| compound | symmetry | theory | Pt–Zn nearest-neighbor distance [Å] | Mg–Pt nearest-neighbor distance [Å] | Ca–Zn nearest-neighbor distance [Å] |
|---|---|---|---|---|---|
| Ca2MgPt4Zn3 | No. 115 | DFT (r2SCAN) | 2.46 | 2.60 | 3.14 |